DFT results

## InGa3Al2N6 (Cm), sheared by +2.25% between the [100] and [010] axes
PET-OMat-S (machine-learned potential) results
ΔE vs. the undeformed cell: 1.837 meV per atom
shear stress τ: 2.195 GPa

## cubic barium zirconate, +1.6% isotropic strain within the (110) plane
CHGNet 0.3.0 (machine-learned potential) results
ΔE vs. the undeformed cell: 6.035 meV per atom
average in-plane normal stress (+ tensile, − compressive): 3.843 GPa

## In2AlN3 (Cmc2_1), uniaxially strained by -1% along [010]
RPBE results
ΔE vs. the undeformed cell: 0.803 meV per atom
uniaxial stress (+ tensile, − compressive): -1.791 GPa

## Sn5SeTe4 (R-3m), +0.5% isotropic strain within the (0001) plane
MACE-MPA-0 (machine-learned potential) results
ΔE vs. the undeformed cell: 0.248 meV per atom
average in-plane normal stress (+ tensile, − compressive): 0.252 GPa

## CuPt-ordered In2AsSb (R3m), (11-20) plane strained biaxially by +1.6%, remaining dimensions unchanged
PBEsol results
ΔE vs. the undeformed cell: 5.412 meV per atom
average in-plane normal stress (+ tensile, − compressive): 1.685 GPa

## Cd4Hg2SeS5 (P3m1), +1.5% isotropic strain within the (11-20) plane
Stillinger-Weber (force field) results
ΔE vs. the undeformed cell: 4.289 meV per atom
average in-plane normal stress (+ tensile, − compressive): 1.782 GPa

## hexagonal boron nitride, uniaxially strained by -2.4% along [11-20]
GFN1-xTB (tight binding) results
ΔE vs. the undeformed cell: 13.32 meV per atom
uniaxial stress (+ tensile, − compressive): -19.55 GPa

## rutile hafnia, uniaxially strained by +2.4% along [100]
PBE results
ΔE vs. the undeformed cell: 2.987 meV per atom
uniaxial stress (+ tensile, − compressive): 3.323 GPa

## MnWCoNi (Fmmm), -0.75% biaxial strain in the (001) plane
PET-OMAD-S (machine-learned potential) results
ΔE vs. the undeformed cell: 2.318 meV per atom
average in-plane normal stress (+ tensile, − compressive): -4.341 GPa

## β-tridymite silica (P6_3/mmc), uniaxial strain ∥ [1-100]: -3%, transverse dimensions constant
Tersoff (force field) results
ΔE vs. the undeformed cell: 7.356 meV per atom
uniaxial stress (+ tensile, − compressive): -4.310 GPa

## Au3Ag2Sn (C2/m), +2.4% isotropic strain within the (001) plane
PBEsol results
remark: doubtful
ΔE vs. the undeformed cell: 12.72 meV per atom

## Cu2CdSn (P-6m2), +2.4% isotropic strain within the (11-20) plane
PBE results
remark: doubtful
ΔE vs. the undeformed cell: 3.061 meV per atom